- Ti(HI)(NH)I3 on N/Ti-terminated TiN(100): rev-vdW-DF2 shortest bond from adsorbate Ti to surface N 2.02 Å, shortest bond from adsorbate Ti to surface Ti 2.85 Å, shortest bond from adsorbate I to surface Ti 2.88 Å, shortest bond from adsorbate N to surface Ti 2.00 Å, longest Ti-I bond length within the adsorbate 3.30 Å, I-H bond length within the adsorbate 1.64 Å